cubic Y2O3 (space group Ia-3), Ca incorporated on the Y sublattice complexed with a H interstitial, charge -1, spin 1/2, on the Y site with 6 O at a mean 2.28 Å, about C1 symmetry, nucleus: Y with 6 O at 2.24 to 2.33 Å and 1 H at 2.32 Å, 2.32 Å from the atom with the most spin
functional: PBEsol on HSE06 geometries
remark: this charge is never the stable one
net spin on the atom (in its Voronoi cell): -0.001 electrons

monoclinic HfO2, La incorporated on the Hf sublattice complexed with W incorporated on the Hf sublattice, charge 0, spin 1/2, about C1 symmetry, nucleus: La with 7 O at 2.25 to 2.44 Å, part of the defect, 3.36 Å from the atom with the most spin
functional: PBEsol on HSE06 geometries
net spin on the atom (in its Voronoi cell): 0.002 electrons

Si, substitutional Bi dopant complexed with a substitutional Se dopant, charge 0, spin 1/2, about C3v symmetry, nucleus: Si with 4 Si at 2.36 Å, 4.45 Å from the atom with the most spin, mean of 3 alike
functional: DFT-HSE06
remark: probably depends on the cell's size
net spin on the atom (in its Voronoi cell): 0.002 electrons
net s spin on the atom (in its PAW sphere): 0.001 electrons

ordered Hf0.5Zr0.5O2 (space group Pc), W incorporated on the Hf sublattice complexed with a Zr vacancy defect, polar orthorhombic phase, Hf and Zr in alternate (001) planes, charge -1, spin 1/2, about C1 symmetry, nucleus: W with 7 O at 1.82 to 2.38 Å, part of the defect, 4.86 Å from the atom with the most spin
functional: PBEsol on HSE06 geometries
remark: this charge is never the stable one
net spin on the atom (in its Voronoi cell): 0.000 electrons

diamond-cubic Ge (space group Fd-3m), interstitial Fe, at the measured lattice, charge +1, spin 3/2, about C3v symmetry, nucleus: Ge with 4 Ge at 2.45 to 2.53 Å and 1 Fe at 2.79 Å, 2.79 Å from the atom with the most spin, mean of 3 alike
functional: PBEsol on HSE06 geometries
net spin on the atom (in its Voronoi cell): 0.013 electrons

GaN, Cd incorporated on the Ga sublattice complexed with F incorporated on the N sublattice, charge 0, spin 1/2, about C1 symmetry, nucleus: F with 2 Ga at 1.96 Å and 1 Cd at 2.36 Å, part of the defect, 2.48 Å from the atom with the most spin
functional: r²SCAN on HSE06 geometries
remark: this charge is never the stable one
net spin on the atom (in its Voronoi cell): 0.116 electrons

theta-Al2O3, Hf incorporated on the Al sublattice complexed with N incorporated on the O sublattice, charge -1, spin 1/2, on the Al site with 6 O at a mean 1.93 Å and the O site with 4 Al at a mean 1.93 Å, about Cs symmetry, nucleus: Hf with 1 N at 2.02 Å and 5 O at 2.04 to 2.29 Å, part of the defect and with the most spin
functional: DFT-HSE06
net spin on the atom (in its Voronoi cell): 0.367 electrons
net s spin on the atom (in its PAW sphere): 0.007 electrons
net p spin on the atom (in its PAW sphere): 0.006 electrons
net d spin on the atom (in its PAW sphere): 0.271 electrons

4H-SiC (space group P63mc), As incorporated on the Si sublattice complexed with Mg incorporated on the Si sublattice, 4H polytype, charge 0, spin 1/2, on the quasi-cubic site of Si and the quasi-cubic site of Si, about C1 symmetry, nucleus: Si with 4 C at 1.87 to 1.89 Å, 1.87 Å from the atom with the most spin
functional: PBEsol on HSE06 geometries
net spin on the atom (in its Voronoi cell): 0.010 electrons